First-principles data

Crystal, Space group, Case, Theory, Remark, Result, lab value
Cu2CdSiSTe2Se, Cm, +2.4% shear strain between [100] and [010], r2SCAN+SOC, -, theoretical band gap 0.58 eV, -
MgPb3SnS5, R3m, -, PBE0-1/3, -, volume 24.2 Å³/atom, -
HfTeSe, C2/m, -1.5% biaxial strain in the (100) plane, r2SCAN+D3(BJ), -, lowest optical phonon at the zone centre (negative if imaginary) 59.56 cm⁻¹, -
HfRu3B, Pm-3m, -, MS2, -, formation energy -0.46 eV/atom, -
orthorhombic ordered BaScAgTe2.5Se0.5, Amm2, -, r2SCAN+D3(BJ)-ATM, -, hole mass (harmonic mean over directions) 0.334 m_e; energy of mixing from BaScAgSe3 and BaScAgTe3 in the Cmcm structure -0.818 meV/atom, -
tetragonal NaH2N, P-421m, "-1.5% biaxial strain in the (001) plane, other dimensions held", HSE06+D3, -, lowest optical phonon at the zone centre (negative if imaginary) 146.3 cm⁻¹, -
orthorhombic Ga5N4As, Imm2, on the lattice of Al5N4As, r2SCAN+rVV10, -, density of states within about 0.2 eV of the Fermi level 0.081 states/eV per atom, -
Ta2CuAl3, R-3m, -, DFT-HSE06, doubtful: it includes the strain energy of another functional's geometry, formation energy -0.43 eV/atom, -
tetragonal Sr2HfS4, I4/mmm, -, optPBE-vdW, -, formation energy -2.03 eV/atom, -
trigonal SrBi2O6, P-31m, +4.5% biaxial strain in the (10-10) plane, DD-RSH-CAM+SOC, -, theoretical band gap 4.03 eV, "unstrained SrBi2O6 (PbSb2O6 type, P-31m): band gap = 1.93 eV"
orthorhombic ordered Cs0.5Rb0.5NaZrO3, Amm2, -, DFT-PBEsol, -, mean electron effective mass 0.51 m_e, -
hexagonal MoNi3, P63/mmc, -, rSCAN, -, density of states within about 0.2 eV of the Fermi level 0.993 states/eV per atom; energy relative to the I4/mmm structure 36.23 meV/atom, -